Task: estimate the r2SCAN meta-GGA result for AuMg<sub>3</sub>Pt<sub>2</sub> [P4/mmm, tetragonal].
Answer: average partial charge on magnesium by Bader partitioning 1.62 e, average partial charge on platinum by Bader partitioning -1.74 e and average partial charge on gold by Bader partitioning -1.38 e

Q: What does r2SCAN meta-GGA give for Pt<sub>3</sub>Sb<sub>4</sub>U<sub>3</sub> [I-43d, cubic]?
A: The average partial charge on uranium by Bader partitioning is 1.69 e, the average partial charge on platinum by Bader partitioning is -1.35 e and the average partial charge on antimony by Bader partitioning is -0.25 e.

Q: What does r2SCAN meta-GGA give for Au<sub>7</sub>Ca<sub>2</sub>Ge [P-4m2, tetragonal]?
A: The average partial charge on calcium by Bader partitioning is 1.49 e, the average partial charge on gold by Bader partitioning is -0.47 e and the average partial charge on germanium by Bader partitioning is 0.34 e.

Task: estimate the r2SCAN meta-GGA result for Mg2ScTi3S8 [R-3m].
Answer: average partial charge on magnesium by Bader partitioning 1.68 e, average partial charge on scandium by Bader partitioning 1.89 e, average partial charge on titanium by Bader partitioning 1.75 e and average partial charge on sulfur by Bader partitioning -1.31 e

Q: What does r2SCAN meta-GGA give for La3Ga5 [Cmcm]?
A: The average partial charge on lanthanum by Bader partitioning is 1.37 e and the average partial charge on gallium by Bader partitioning is -0.82 e.

Task: estimate the r2SCAN meta-GGA result for Ba2In4Ga3Sn [P-4m2].
Answer: average partial charge on barium by Bader partitioning 1.26 e, average partial charge on indium by Bader partitioning -0.18 e, average partial charge on gallium by Bader partitioning -0.46 e and average partial charge on tin by Bader partitioning -0.43 e

Q: What does r2SCAN meta-GGA give for CaPd2Sn [P63/mmc]?
A: The average partial charge on calcium by Bader partitioning is 1.41 e, the average partial charge on palladium by Bader partitioning is -0.81 e and the average partial charge on tin by Bader partitioning is 0.22 e.

Q: What does r2SCAN meta-GGA give for AuCoLa<sub>2</sub>N [P4/mmm, tetragonal]?
A: The average partial charge on lanthanum by Bader partitioning is 1.54 e, the average partial charge on cobalt by Bader partitioning is 0.04 e, the average partial charge on gold by Bader partitioning is -1.50 e and the average partial charge on nitrogen by Bader partitioning is -1.61 e.

Task: estimate the r2SCAN meta-GGA result for low-cristobalite aluminum orthophosphate.
Answer: average partial charge on aluminum by Bader partitioning 2.60 e, average partial charge on phosphorus by Bader partitioning 3.95 e and average partial charge on oxygen by Bader partitioning -1.64 e

Q: What does r2SCAN meta-GGA give for FeCoGaGe [F-43m]?
A: The average partial charge on iron by Bader partitioning is 0.00 e, the average partial charge on cobalt by Bader partitioning is -0.26 e, the average partial charge on gallium by Bader partitioning is 0.33 e and the average partial charge on germanium by Bader partitioning is -0.07 e.

Task: estimate the r2SCAN+rVV10 result for Al<sub>2</sub>BiGaSe<sub>6</sub> [C2/c, monoclinic].
Answer: average partial charge on bismuth by Bader partitioning 1.16 e, average partial charge on gallium by Bader partitioning 1.06 e, average partial charge on aluminum by Bader partitioning 2.22 e and average partial charge on selenium by Bader partitioning -1.11 e

Task: estimate the r2SCAN meta-GGA result for Au<sub>11</sub>CaCu [C2/m, monoclinic].
Answer: average partial charge on calcium by Bader partitioning 1.54 e, average partial charge on copper by Bader partitioning 0.38 e and average partial charge on gold by Bader partitioning -0.17 e

Q: What does r2SCAN meta-GGA give for KGdGe$_{2}$O$_{6}$ [C2/c, no. 15]?
A: The average partial charge on potassium by Bader partitioning is 0.86 e, the average partial charge on gadolinium by Bader partitioning is 2.21 e, the average partial charge on germanium by Bader partitioning is 2.48 e and the average partial charge on oxygen by Bader partitioning is -1.34 e.

Q: What does r2SCAN meta-GGA give for AuNbRh<sub>2</sub> [P4/mmm, tetragonal]?
A: The average partial charge on niobium by Bader partitioning is 1.53 e, the average partial charge on rhodium by Bader partitioning is -0.43 e and the average partial charge on gold by Bader partitioning is -0.67 e.

Q: What does r2SCAN meta-GGA give for Sc3Rh3Ge2As [P-62m]?
A: The average partial charge on scandium by Bader partitioning is 1.60 e, the average partial charge on rhodium by Bader partitioning is -0.78 e, the average partial charge on germanium by Bader partitioning is -1.00 e and the average partial charge on arsenic by Bader partitioning is -0.46 e.

Q: What does r2SCAN+U give for F<sub>7</sub>K<sub>2</sub>Pu [C2/c, monoclinic]?
A: The average partial charge on potassium by Bader partitioning is 0.91 e, the average partial charge on plutonium by Bader partitioning is 3.02 e and the average partial charge on fluorine by Bader partitioning is -0.69 e.